Simulation summary

Compound	System	Method	Remark	Activation barrier from the adsorbed reactant [eV]
reaction MoHCp(CO)3* → MoH(cyclo[CCHCHCHCH])(CO)3* + H* on Mo(110) precovered with 1.7 (Cp) per nm²	simulation cell of 1.75 nm² in the surface plane	RPBE//rev-vdW-DF2	an adsorbed state may be short-lived; it may split as it lands; the barrier may be too high, as the path starts above the reactants' lowest state	2.03